Simulation summary

Formula & Symmetry & Method & Total magnetic moment per atom [μB per atom] \\
\hline
PbCl2-type ThS2 & Pnma & HSEsol & 0.0 \\